We ran r²SCAN+D4 on gallium on the silicon site (Ga_Si) in orthorhombic Zn₂SiO₅ (Imm2) (substituted fraction x = 1/4) and found that its substitution energy E_sub is 5.3 eV.